Calculated properties

compound	case	method	remark	log10 of the uptake rate on W(110) over that on Si3N4 (150 °C)	log10 of the uptake rate on W(110) over that on Si3N4 (250 °C)	log10 of the uptake rate on W(110) over that on Si3N4 (350 °C)
bare W(110) versus amorphous Si3N4 with 4.3 NH2 and 4.3 NH per nm²	initial uptake of Mo(CO)6 after the inhibitor butyl(dimethylamino)dimethylsilane (100 Pa; a layer with a one-molecule gap in each cell wherever it stays), precursor at 10 Pa	transition-state theory on r2SCAN+rVV10 (no better than guessing on published processes)	this method missed its lab check on sticking probabilities; first steps on ideal surfaces, not a film's selectivity; one patch of a glass that a learned potential made; the slab has a lower form; this approach missed its lab check on selectivity; uptake on W(110) is rough	11.8	10.3	9.3